Calculated properties

lakargiite (calcium zirconium oxide), +1.6% strain along [010], no Poisson relaxation by CAM-B3LYP → calculated band gap 8.86 eV